DFT results

We ran r2SCAN on C substituting for N (next to 4 Al) in WMoAl2N4 (space group P3m1) (1 in 16) and found that its substitution energy is 4.27 eV. We ran HSE06 on Cs at the Ba position (CsBa) in Ba1 Fe1 Ni1 P2 (space group #44) (substitution level 1/6) (remark: doubtful: it includes the strain energy of another functional's geometry) and found that its substitution energy is 2.29 eV. We ran SOGGA on N at the C position (NC) (site 4 of 4) in C4 Nb1 Ta7 (space group #156) (substitution level 1/16) (remark: doubtful: it includes the strain energy of another functional's geometry) and found that its substitution energy is -1.14 eV. We ran HSE06 on Bi at the W position (BiW) in wolframite-type magnesium wolframate (substitution level 1/8) and found that its substitution energy is 8.86 eV. We ran r2SCAN+SOC on Cu at the Ru position (Cu<sub>Ru</sub>) (next to 6 Ru and 8 V) in Ru3 V2 Zn1 (space group #123) (substitution level 1/12) (remark: doubtful: it includes the strain energy of another functional's geometry) and found that its substitution energy is 0.71 eV. When Te substituting for O (2-fold site) in In2Ge2O7 (space group Fd-3m) (1 in 28) is calculated with r2SCAN, the substitution energy is 8.11 eV. When O substituting for N (4-fold site) in Li3H3N2 (space group Pm) (1 in 8) is calculated with HSE06 (remark: doubtful: it includes the strain energy of another functional's geometry), the substitution energy is -0.09 eV. We ran r2SCAN on Pb substituting for Al in AlB2As3 (space group I-4m2) (1 in 9) and found that its substitution energy is 3.27 eV. When Pt at the Au position (PtAu) (site 1 of 2) in Au1 In2 (space group #157) (substitution level 1/9) is calculated with r2SCAN, the substitution energy is -0.89 eV. We ran r2SCAN on Fe at the vanadium position (Fe<sub>V</sub>) (next to 4 Mo, 4 Pd and 6 V) in Mo2 Pd1 V3 (space group #123) (substitution level 1/12) (remark: doubtful: the cells may be in different spin or electronic states, so their differences needn't come from the stated change) and found that its substitution energy is 0.16 eV. We ran HSE06 on Ca at the Ag position (CaAg) in Ag1 Bi2 F1 O3 (space group #11) (substitution level 1/4) (remark: doubtful: it includes the strain energy of another functional's geometry) and found that its substitution energy is -3.49 eV. We ran r2SCAN+SOC on Ge at the Ta position (GeTa) in tantalum disilicide (TaSi<sub>2</sub>) (space group #151) (substitution level 1/9) (remark: doubtful: it includes the strain energy of another functional's geometry) and found that its substitution energy is 5.01 eV.